Simulation summary

[r2SCAN+rVV10] tetragonal CuGaSe2(110) with a cubic ZnS(110) overlayer: work of separation = 1.17 J m⁻², shortest nearest-neighbor distance across the interface = 2.25 Å, interfacial dipole energy = -0.0960 eV
[r2SCAN+rVV10] tetragonal Sr3SiO5(101) with a tetragonal CaCrO4(100) overlayer: work of separation = 1.14 J m⁻², shortest nearest-neighbor distance across the interface = 2.17 Å, interfacial dipole energy = 0.988 eV
[r2SCAN+rVV10] TiO2(112) (I4_1/amd) with a cubic GaP(100) overlayer: work of separation = 1.43 J m⁻², shortest nearest-neighbor distance across the interface = 1.94 Å, interfacial dipole energy = 0.515 eV
[r2SCAN+rVV10] monoclinic La2SiO5(10-1) with a hexagonal Lu(0001) overlayer (remark: this method failed a lab check: work of separation): work of separation = 1.49 J m⁻²
[r2SCAN+rVV10] orthorhombic TiGe2(111) with a TiSi2(111) (Fddd) overlayer: work of separation = 3.30 J m⁻², shortest nearest-neighbor distance across the interface = 2.55 Å, V_CPD = 0.134 eV
[r2SCAN+rVV10] tetragonal HfSiO4(110) with an orthorhombic Al4CO4(010) overlayer: work of separation = 1.26 J m⁻², shortest nearest-neighbor distance across the interface = 1.86 Å, interfacial dipole energy = -0.778 eV
[r2SCAN+rVV10] tetragonal SnO2(100) with a rhombohedral GaBO3(10-11) overlayer: work of separation = 0.994 J m⁻², shortest nearest-neighbor distance across the interface = 1.82 Å, interfacial dipole energy = -0.551 eV
[r2SCAN+rVV10] Im-3m Mo(110) on Cmcm TiSi2(010), fit 2: work of separation = 4.94 J m⁻², shortest nearest-neighbor distance across the interface = 2.44 Å, V_CPD = 0.447 eV
[r2SCAN+rVV10] cubic Mo(110) with a tetragonal Nb3B2(110) overlayer: work of separation = 6.79 J m⁻², shortest nearest-neighbor distance across the interface = 2.27 Å, V_CPD = 0.332 eV
[r2SCAN+rVV10] hexagonal V2AlC(0001) with a tetragonal InBi(001) overlayer: work of separation = 2.54 J m⁻², shortest nearest-neighbor distance across the interface = 2.71 Å, V_CPD = -0.456 eV
[r2SCAN+rVV10] CuPd(110)/N-terminated TaN(0001) (tungsten carbide structure): work of separation = 2.64 J m⁻², work of adhesion Wad (at most 2γ_metal) = 2.64 J m⁻², Young's contact angle = 69.3 °, interfacial distance = 1.77 Å
[r2SCAN+rVV10] P63/mmc Os(0001) on Fd-3m MgAl2O4(111), fit 2 (remark: this method failed a lab check: work of separation): work of separation = 2.78 J m⁻²
[r2SCAN+rVV10] P4/mmm FeNi(101) on Pmmn Cu3Ge(001): work of separation = 3.36 J m⁻², shortest nearest-neighbor distance across the interface = 2.40 Å, V_CPD = 0.114 eV
[r2SCAN+rVV10] trigonal PdTe2(0001) with an orthorhombic ZrPtGe(101) overlayer: work of separation = 1.69 J m⁻², shortest nearest-neighbor distance across the interface = 2.69 Å, V_CPD = -1.10 eV
[r2SCAN+rVV10] P-43m Cu3TaS4(110) on Ia-3 Dy2O3(110): work of separation = 1.11 J m⁻², shortest nearest-neighbor distance across the interface = 1.85 Å, interfacial dipole energy = 1.61 eV
[r2SCAN+rVV10] trigonal Ge2As2Te5(0001) with a tetragonal ZrSiS(001) overlayer, coincidence cell 2 (remark: this method failed a lab check: work of separation): work of separation = 0.358 J m⁻²
[r2SCAN+rVV10] Pna21 ZnSiN2(010) on P21/c TaON(100): work of separation = 2.94 J m⁻², shortest nearest-neighbor distance across the interface = 1.64 Å, interfacial dipole energy = -0.949 eV
[r2SCAN+rVV10] Rh(111)/AlF3(10−10) (rhombohedral trifluoride type) (remark: this method failed a lab check: a work of adhesion's change between two substrates): work of separation = 0.260 J m⁻², work of adhesion Wad (at most 2γ_metal) = 0.257 J m⁻², Young's contact angle = 155 °
[r2SCAN+rVV10] hexagonal LaSeF(10-10) with an orthorhombic MoO3(100) overlayer: work of separation = 0.407 J m⁻², shortest nearest-neighbor distance across the interface = 2.49 Å, interfacial dipole energy = 1.65 eV
[r2SCAN+rVV10] cubic SrO(100) with an orthorhombic ZrSi2(010) overlayer (remark: this method failed a lab check: work of separation): work of separation = 2.25 J m⁻²
[r2SCAN+rVV10] monoclinic In2Si2O7(110) with an orthorhombic FeP2(010) overlayer: work of separation = 1.06 J m⁻², shortest nearest-neighbor distance across the interface = 1.60 Å, interfacial dipole energy = 0.454 eV
[r2SCAN+rVV10] trigonal Li2CeN2(0001) with a cubic CoSi2(111) overlayer (remark: this method failed a lab check: work of separation): work of separation = 2.01 J m⁻²
[r2SCAN+rVV10] hexagonal CaP(10-10) with a cubic Sc3InN(110) overlayer (remark: this method failed a lab check: work of separation): work of separation = 2.00 J m⁻²
[r2SCAN+rVV10] cubic LaZn(110) with a cubic ScAl3(100) overlayer: work of separation = 2.25 J m⁻², shortest nearest-neighbor distance across the interface = 2.59 Å, V_CPD = 1.22 eV
[r2SCAN+rVV10] cubic TiN(100) with a rhombohedral Bi4Se3(0001) overlayer: work of separation = 0.653 J m⁻², shortest nearest-neighbor distance across the interface = 2.86 Å, V_CPD = 1.83 eV
[r2SCAN+rVV10] tetragonal SnO2(101) with an orthorhombic TlAgTe(101) overlayer: work of separation = 0.919 J m⁻², shortest nearest-neighbor distance across the interface = 2.35 Å, interfacial dipole energy = -1.37 eV
[r2SCAN+rVV10] P63/mmc LaSeF(0001) on P63/mmc MoTe2(0001): work of separation = 0.195 J m⁻², shortest nearest-neighbor distance across the interface = 2.98 Å, interfacial dipole energy = 0.0204 eV
[r2SCAN+rVV10] orthorhombic CuSe2(101) with a tetragonal Nb4N5(100) overlayer: work of separation = 1.75 J m⁻², shortest nearest-neighbor distance across the interface = 2.52 Å, V_CPD = -2.06 eV
[r2SCAN+rVV10] Pm-3m Sr3SnO(100) on P-1 HfZrO4(001) [baddeleyite (001)] (remark: this method failed a lab check: work of separation): work of separation = 2.05 J m⁻²
[r2SCAN+rVV10] hexagonal MoP(0001) with a hexagonal Hf(0001) overlayer: work of separation = 5.94 J m⁻², shortest nearest-neighbor distance across the interface = 2.64 Å, V_CPD = -1.21 eV
[r2SCAN+rVV10] rhombohedral RbSmSe2(10-14) with an orthorhombic Hf3AlN(001) overlayer, coincidence cell 2 (remark: this method failed a lab check: work of separation): work of separation = 1.11 J m⁻²
[r2SCAN+rVV10] tetragonal CuGaSe2(110) with a hexagonal NbSi2(10-10) overlayer (remark: this method failed a lab check: work of separation): work of separation = 1.55 J m⁻²